First-principles data

Calculations on SrSnTeO6 (space group P312) with HSE06 with independent particles yield an Abbe number from the HSE06 band structure of 46.9, an electronic dielectric constant ε∞ (HSE06, IPA) of 3.11 and a HSE06 absorption coefficient at 193 nm of 21.93 per μm.